Computed values

| crystal | space group | system | method | energy in BEEF-vdW above the mixture of its competing phases [meV per atom] |
|---|---|---|---|---|
| Mo2CoAs3 | P63/mmc | compare: mixture | BEEF-vdW against the same mixture relaxed again | 40 |
| ZrTa2C2 | R-3m | compare: mixture | BEEF-vdW against the same mixture relaxed again | -9 |
| MoO | I4132, cubic | compare: mixture | BEEF-vdW against the same mixture relaxed again | 71 |
| SrLa2NiTe5 | Cm, monoclinic | compare: mixture | BEEF-vdW against the same mixture relaxed again | 114 |
| Sc3ZrN | P63/mmc, hexagonal | compare: mixture | BEEF-vdW against the same mixture relaxed again | 13 |
| MnFe2Pd | P4/mmm | compare: mixture | BEEF-vdW against the same mixture relaxed again | 173 |
| Hf2B | C2/m, monoclinic | compare: mixture | BEEF-vdW against the same mixture relaxed again | 33 |
| Fe4S3 | R3c, rhombohedral | compare: mixture | BEEF-vdW against the same mixture relaxed again | 100 |